Computed values

Compound & System & Functional & Remark & Mo-Cl distance in the transition state (breaking bond) [Å] & Cl-Al distance in the transition state (forming bond) [Å] & Magnitude of the transition state's imaginary frequency (rigid slab) [cm-1] & Zero-point correction to the forward barrier [eV] \\
\hline
MoCl₄* + Al* → MoCl₃* + AlCl* on Mo(110) (14.3 Al/nm² precoverage) & 1.12 nm² cell & rev-vdW-DF2 & the barrier may be too low, as DFT didn't follow the whole path & 3.23 & 2.23 & 94 & -0.02 \\